Crystal; Space group; System; Theory; Remark; Result
monoclinic gallia; C2/m, No. 12; (100) cleavage with H occupying interstitial sites on the fracture plane, β-gallia-type structure, axes b < c < a, β = 104°, 11.29 H per nm² or 2 per primitive cell of the plane, neutral cell, cut between atomic planes 1.83 Å apart, with O outermost on both sides, with H on the relaxed surface after cleaving; r2SCAN meta-GGA; may be a surface state; depth of the highest filled level below the vacuum level (of the face with H) 6.76 eV
hexagonal gallium(III) phosphide; P6_3mc, No. 186; (10-10) slab, wurtzite structure, 20.0 Å slab, relaxed in the 1×1 cell, cut between atomic planes 2.22 Å apart, with Ga and P outermost on both sides; r2SCAN meta-GGA; may be a surface state; depth of the highest filled level below the vacuum level 5.39 eV